First-principles data

When Zr₃TiCu₂Au₆ in I4mm is calculated with r2SCAN, the magnetic moment is 0.1 μB/atom.